Simulation summary

formula & space group & system & functional & remark & lattice contribution to the thermal conductivity at 300 K with 1 × 10¹⁷ defects per cm³ [W/mK] & κ_lat(300 K) at a defect concentration of 1×10¹⁸ cm⁻³ [W/mK] & lattice thermal conductivity κ_l (300 K, 1e19 defects/cm³) [W/mK] & phononic thermal conductivity at 300 K with 1 × 10²⁰ defects per cubic centimeter [W/mK] \\
\hline
4H-SiC & P63mc & Co on C's site, 4H polytype, quasi-cubic (k) C site, charge +1, Co relaxed off the site, like an interstitial beside a vacancy, no free-carrier scattering, averaged over directions & r2SCAN + T-matrix and Boltzmann transport & this method missed its lab check on dopants that give free carriers; the defect's scattering is probably a little low & 426 & 406 & 303 & 134 \\